With DFT-HSE06, we obtain for the Ar interstitial (Ar_i) in monoclinic Al7N8Sc (Cm) (ordered phase of the alloy) (remark: the guest may have taken a host atom's site; this charge state isn't settled) a nearest-neighbour Ar–Al distance, charge state +4 of 2.51 Å.